Computed values

At the DFT-PBEsol level, the (10-10) face of Rh<sub>3</sub>Cu (R-3m, no. 166) (film thickness 7.7 Å) shows a calculated bandgap of 0.00 eV.
According to DFT (LDA), the (11-20) face of Sc<sub>3</sub>S<sub>2</sub> (R-3m, no. 166) (film thickness 7.1 Å) has a calculated bandgap of 0.00 eV.